Calculated properties

1. WNbZr10 (P-1): PET-OMat-S (machine-learned potential) B_0 85 GPa
2. PbFeBa2O6 (Fm-3m), at 9 GPa: LAK (remark: not the ground state) N(E) within ~0.2 eV of E_F 0.109 states/eV per atom, spin polarization ratio near the Fermi energy 99.19 %, highest spin magnetic moment among all atomic sites 3.486 μ_B
3. InMnRh2 (P4/mmm): PBEsol elastic stiffness constant C12 148.4 GPa, elastic stiffness constant C13 150.2 GPa, elastic stiffness constant C33 260.9 GPa, elastic stiffness constant C44 104.3 GPa, highest spin magnetic moment among all atomic sites 3.518 μ_B, VRH Poisson's ratio 0.308
4. Pb3AuRh4 (P4/mmm): PET-OMat-S (machine-learned potential) elastic stiffness constant C44 27.53 GPa, VRH Poisson's ratio 0.409, speed of sound (longitudinal, polycrystalline) 3.357 km s⁻¹, aggregate shear-wave velocity V_S 1.314 km s⁻¹, Debye temperature from elastic wave velocities 168.3 K